Calculated properties

Compound & Symmetry & Case & Functional & Remark & Result \\
\hline
4H-silicon carbide & P6$_{3}$mc, #186 & In replacing C, Wyckoff position 2b, coordinated by 4 Si at an average distance of 1.88 Å, chemical potentials referenced to the elemental phases (Δμ$_{i}$ = 0) & HSE06 hybrid DFT & not checked against measurements & formation energy with Fermi level at valence band top (charge 0) 9.86 eV; formation energy with Fermi level at valence band top (charge -1) 11.90 eV \\
a free-standing (001) film of 6 cation layers cut from polar orthorhombic (Pca21) HfO2 & - & polar axis c, 1×2 cell, with 2 × (OH⁻ added on the positive face and H⁺ added on the negative face), doped with 1 Zr for Hf per 52 Å² cell, dopants in the outermost cation layer at the polarization's negative face & one-shot HSE06 on r²SCAN+rVV10 orbitals and geometries & not checked against measurements; sensitive to the arrangement of H; the k-mesh can miss a band edge & ionisation energy (polarization's positive face) 7.64 eV; ionisation energy (polarization's negative face) 6.54 eV; electron affinity (polarization's positive face) 2.37 eV; electron affinity (polarization's negative face) 1.28 eV; calculated band gap (counting any surface states) 5.3 eV \\
reaction SiH(SiH$_{3}$)(OH)-SiH$_{3}$ + OH⁻ (Si-Si cleavage, aqueous, Si cluster model) & - & plus 3 explicit H2O, etchant conc. 1 M, proceeding associatively & ωB97M-V/C-PCM//B3LYP-D4 & this method missed its lab check & Gibbs energy of the reactant complex relative to the separated reactants (25 °C) -18.4 kJ/mol; Gibbs energy of the first transition state relative to the separated reactants (Si-O forms, 25 °C) 31.3 kJ/mol; Gibbs energy of the first intermediate relative to the separated reactants (adduct, 25 °C) 7.7 kJ/mol; Gibbs energy of the second transition state relative to the separated reactants (Si-Si breaks, 25 °C) 7.0 kJ/mol; Gibbs energy of the second intermediate relative to the separated reactants (with the bond broken and a new group on the center, 25 °C) -15.5 kJ/mol; Gibbs energy of the third transition state relative to the separated reactants (H transfer, 25 °C) -8.8 kJ/mol \\
pristine ($\bar{1}$11) facet of monoclinic-phase HfO$_{2}$ & - & ordered monolayer of the phosphonic acid C10H6F17O3P (R-PO(OH)2 → RPO3H* + H*, R = 1H,1H,2H,2H-perfluorodecyl, H* on a surface anion), areal density 3.44 nm⁻², 3-molecule supercell & BEEF-vdW on rev-vdW-DF2 geometries & this kind of calculation missed its lab check; such changes were mostly too negative & change in work function on coating (the step in the vacuum level, with no band bending) 0.56 eV \\
CH$_{3}$CCHC(CH$_{3}$)O on the mixed aluminum/scandium-terminated Al$_{3}$Sc (111) surface & - & - & rev-vdW-DF2 & - & C-O bond length within the adsorbate 1.38 Å \\
D022-TiGa$_{3}$ & - & (100) surface orientation, [010] transport direction, no grain boundaries, purely diffuse surface scattering & r²SCAN + a Boltzmann size-effect model & not checked against measurements; its bulk resistivity comes from a calculation that missed its lab check & thin-film resistivity at 295 K (5 nm thick) 31.0 μΩ cm; thin-film resistivity at 295 K (10 nm thick) 21.6 μΩ cm; thin-film resistivity at 295 K (20 nm thick) 16.4 μΩ cm \\
amorphous InGaZnO$_{4}$ cooled from the melt at 3 K/ps & - & O atom (bonded to 3 In and 1 Ga; 3.86 Å from the defect) at an O vacancy (charge 0; the missing O was bonded to 2 In, 1 Ga and 1 Zn; nearest metals Zn at 1.5 Å, In at 1.9 Å, Ga at 2.1 Å, In at 3.0 Å and Ga at 3.6 Å) & r2SCAN meta-GGA & not checked against measurements; a learned potential made the glass; includes a lasting rearrangement of the glass; with the core hole its sign may differ & initial-state O 1s binding-energy shift (relative to its element's mean in the defect-free film) -0.01 eV; initial-state O 1s binding-energy shift (relative to the same atom without the defect) -0.06 eV \\
Ge(111) whose outermost Ge atoms each hold one H & - & reaction Ge-H* + Hf(NMe2)4 → Ge-Hf(NMe2)3* + HNMe2 (ligand exchange on a hydrogen-ended surface), cell cross-section 1.25 nm² parallel to the surface & RPBE//r²SCAN+rVV10 & not checked against measurements & adsorption energy before reaction (negative if bound) 0.62 eV; reaction energy (from the separated reactants to the separated products) 0.43 eV; reaction energy (from the separated reactants to the adsorbed products, before desorption) 0.90 eV; desorption energy of the gaseous product -0.46 eV \\
added Sb atom in a-SiO$_{2}$ & - & defect charge +2, energetically preferred site of each cell, arithmetic mean over cells & r2SCAN meta-GGA & a learned potential made the glass & Bader charge of Sb 1.48 e; net spin moment 1 μB \\
gaseous ZnCl(C2H4) & - & name: chloro(ethylene)zinc & ωB97M-V//ωB97X-D3(BJ) & not checked against measurements & adiabatic electron affinity (the anion is in loosely held pieces) 1.86 eV \\
the reaction Ru(CH3)Cp(CO)2* → Ru(CH2)Cp(CO)2* + H* on Ru(0001) & - & - & optB88-vdW//rev-vdW-DF2 & this method puts whole depositions too far uphill & reaction energy (each species adsorbed separately) -0.52 eV \\
amorphous oxide with a metal composition of In:Ga:Zn = 2:1:1 & - & O atom (neighbours Ga at 1.90 Å (which has 5 O), In at 2.05 Å (4 O), In at 2.20 Å (5 O), In at 2.38 Å (7 O); 2.59 Å from the defect) at an O vacancy holding one H (charge +1; as H on metal; the missing O was bonded to 3 In and 1 Zn; nearest metals Zn at 1.9 Å, In at 2.2 Å, In at 2.4 Å, In at 2.6 Å and In at 3.5 Å) & r²SCAN ΔSCF & not checked against measurements; a learned potential made the glass; without the cell's charged background, about 0.2 eV higher per unit of positive charge & core-level O 1s binding-energy shift (relative to its element's mean in the defect-free film) 0.18 eV \\